DFT results

Within DD-PBE0 on HSE06 geometries, an Al_{Y}-Al_{Y} pair in cubic Y2O3 (charge -1, spin 1/2, on the Y site with 6 O at a mean 2.28 Å and the Y site with 6 O at a mean 2.28 Å, about C1 symmetry, nucleus: Y with 6 O at 2.23 to 2.39 Å, 3.76 Å from the atom with the most spin) (remark: hardly checked against measurements for such a metal; the orbital term is left out, and may be large; the isotropic part lacks core polarization) is found to have an isotropic ⁸⁹Y hyperfine coupling a of -42.0 MHz and an axial ⁸⁹Y hyperfine coupling b (A∥ = a + 2b) of -4.20 MHz.